Compound & Case & Functional & Remark & E_B(Cu 2p3/2) (E_F = 0, calibrated to one experimental line) [eV] & E_B(Cu 2p3/2) − E_B(substrate Cu 2p3/2) [eV] & Cu 2p3/2 initial-state shift vs. the substrate line [eV] & Cu 2p3/2 XPS shift due to final-state effects, measured from the substrate's own peak [eV] \\
\hline
clean Cu(111) & surface Cu atom (bonded to 9 Cu, and to 2 C of the adsorbate; 0.2 Å above the adsorbate-free surface's top heavy atom) beside the adsorbed product of the step C5H5* → C5H4* + H* (earlier: Cp is adsorbed alone), adsorbed at an areal density of 1.14/nm² & r2SCAN ΔSCF on r2SCAN+rVV10 geometries & its lab check passed, but had no case like this; the product may have lower forms & 932.58 & -0.22 & -0.33 & 0.11 \\